Calculated properties

compound & space group & theory & length of lattice vector a [angstrom] & unit cell dimension c [angstrom] & density ρ [g/cm^3] & average nearest-neighbor distance [angstrom] & shortest bond length from In to its first coordination sphere [angstrom] & first-shell In bond distance (max.) [angstrom] \\
\hline
scandium indium nitride (Sc$_{6}$InN$_{7}$) & #166 & DFT (PBEsol) & 3.188 & 54.35 & 5.026 & 2.242 & 2.298 & 2.298 \\